First-principles data

compound	space group	case	theory	E_vac − E_VBM [eV]
Tl5F3Br2 (0 1 0) surface	C2/m	4.3 Å film	GGA-PBEsol	5.30